First-principles data

β-Ga2O3 in C2/m, Mo on Ga's site, charge 0, spin 3/2, on the Ga site with 6 O at a mean 2.00 Å, about Cs symmetry
functional: DD-PBE0 on HSE06 geometries
N↑ − N↓ summed over all Ga atoms: 0.06 electrons
N↑ − N↓ summed over all Mo atoms: 2.46 electrons
N↑ − N↓ summed over all O atoms: 0.48 electrons

zinc-blende GaP in F-43m, W on Ga's site, charge +1, spin 1, about Td symmetry
functional: HSE06 hybrid DFT
N↑ − N↓ summed over all Ga atoms: 0.32 electrons
N↑ − N↓ summed over all P atoms: 0.18 electrons
N↑ − N↓ summed over all W atoms: 1.50 electrons

B1 magnesium monoxide, gallium-hydrogen pair (Ga_Mg–H_i), q = -1, S = 1/2, approximately C_3v symmetry
functional: r2SCAN on HSE06 geometries
remark: this charge is never the stable one
N↑ − N↓ summed over all Ga atoms: 0.41 electrons
N↑ − N↓ summed over all H atoms: 0.10 electrons
N↑ − N↓ summed over all Mg atoms: 0.07 electrons
N↑ − N↓ summed over all O atoms: 0.43 electrons

quartz (silicon(IV) oxide) in P3221, gallium-zirconium pair (GaSi–ZrSi), charge state 0, total spin 1/2, approximate point group C1
functional: HSE06 hybrid DFT
remark: HSE06, which gave the structure, may spread the hole too far
N↑ − N↓ summed over all Ga atoms: -0.01 electrons
N↑ − N↓ summed over all O atoms: 1.02 electrons
N↑ − N↓ summed over all Si atoms: 0.00 electrons
N↑ − N↓ summed over all Zr atoms: -0.01 electrons

monoclinic ZrO2 in P21/c, Ga on Zr's site next to Sc on Zr's site, charge -1, spin 1/2, about C1 symmetry
functional: PBEsol on HSE06 geometries
remark: this charge is never the stable one
N↑ − N↓ summed over all Ga atoms: -0.01 electrons
N↑ − N↓ summed over all O atoms: 1.04 electrons
N↑ − N↓ summed over all Sc atoms: -0.01 electrons
N↑ − N↓ summed over all Zr atoms: -0.02 electrons

wurtzite gallium mononitride, palladium dopant on a gallium site (PdGa), q = 0, S = 3/2, approximately C_3v symmetry
functional: PBEsol on HSE06 geometries
N↑ − N↓ summed over all Ga atoms: 0.13 electrons
N↑ − N↓ summed over all N atoms: 1.57 electrons
N↑ − N↓ summed over all Pd atoms: 1.31 electrons

indium gallium zinc oxide in P2/m, rhenium dopant on a gallium site (ReGa), row-ordered Ga/Zn, charge state +2, S = 1, approximately Cs symmetry
functional: DD-PBE0 on HSE06 geometries
N↑ − N↓ summed over all Ga atoms: 0.01 electrons
N↑ − N↓ summed over all In atoms: 0.01 electrons
N↑ − N↓ summed over all O atoms: 0.53 electrons
N↑ − N↓ summed over all Re atoms: 1.43 electrons
N↑ − N↓ summed over all Zn atoms: 0.01 electrons

rutile germanium(IV) oxide, gallium-silicon pair (GaGe–SiGe), charge state +1, S = 1, approximately Cs symmetry
functional: r2SCAN on HSE06 geometries
N↑ − N↓ summed over all Ga atoms: -0.01 electrons
N↑ − N↓ summed over all Ge atoms: -0.05 electrons
N↑ − N↓ summed over all O atoms: 2.07 electrons
N↑ − N↓ summed over all Si atoms: -0.01 electrons